Calculated properties

harmonic transition-state theory on rev-vdW-DF2 predicts that dissociation of adsorbed SiH$_{3}$CH$_{3}$ into SiH$_{2}$CH$_{3}$* and H* on Si-terminated Mo$_{3}$Si(110) bearing 7.4 CH$_{3}$ per nm² (slab cell with a surface area of 1.35 nm²) (remark: this method missed its lab check on clean surfaces' barriers; the layer rearranges into a higher form than its reference, and a lower one may exist; the layer has a lower arrangement that the search missed) has a log10 k$_{f}$(200 °C) in s⁻¹ of 10.8, a log10 k$_{f}$(300 °C) in s⁻¹ of 11.2 and a log10 k$_{f}$(400 °C) in s⁻¹ of 11.5.
harmonic transition-state theory on r2SCAN+rVV10//rev-vdW-DF2 gives Rh(CH$_{2}$CHCH$_{2}$)(CO)$_{2}$(a) → Rh(CH$_{2}$CHCH$_{2}$)(CO)(a) + CO(a) on Rh(211) precovered with 1.9 × 10¹⁴ CH$_{2}$CHCH$_{2}$/cm² (slab cell with a surface area of 1.07 nm²) (remark: the same calculation in rev-vdW-DF2 missed its lab check on clean surfaces' barriers; the layer rearranges into a higher form than its reference, and a lower one may exist; the slab's lower magnetic state isn't used; may be too fast, as any rise to the separated fragments isn't counted) a log10 k$_{f}$(200 °C) in s⁻¹ of 10.9, a log10 k$_{f}$(300 °C) in s⁻¹ of 11.4, a log10 k$_{f}$(400 °C) in s⁻¹ of 11.7 and a log10(reaction probability per collision from the gas) at 300 °C, site blocking by the layer ignored of 0.0.
harmonic transition-state theory on r2SCAN+rVV10//rev-vdW-DF2 predicts that the reaction IrF6* + Al* → IrF5* + AlF* on Al/Ir-terminated IrAl(110) precovered with 3.9 Al per nm² (slab cell with a surface area of 1.02 nm²) (remark: the same calculation in rev-vdW-DF2 missed its lab check on clean surfaces' barriers; an adsorbed state may be short-lived; it may split as it lands; the saddle is mainly another motion than the bond's breaking; may be too fast, as any rise to the separated fragments isn't counted; further bonds break past the saddle) has a log10(k$_{f}$/s⁻¹) at 200 °C, per site at unit coverages of 8.2, a log10(k$_{f}$/s⁻¹) at 300 °C, per site at unit coverages of 9.0 and a log10(k$_{f}$/s⁻¹) at 400 °C, per site at unit coverages of 9.6.
harmonic transition-state theory on RPBE//rev-vdW-DF2 predicts that SiH$_{3}$CH$_{3}$(ads) → SiH$_{2}$CH$_{3}$(ads) + H(ads) on Si-terminated CoSi$_{2}$(111), acac-precovered at 3.4 nm⁻² (1.49 nm² cell, acac: acetylacetonate) (remark: the surface itself rearranges; the layer has a lower arrangement that the search missed; the reactant is unbound in this method, so this means little) has a log10 k$_{f}$(200 °C) in s⁻¹ of -12.4, a log10 k$_{f}$(300 °C) in s⁻¹ of -8.3 and a log10 k$_{f}$(400 °C) in s⁻¹ of -5.5.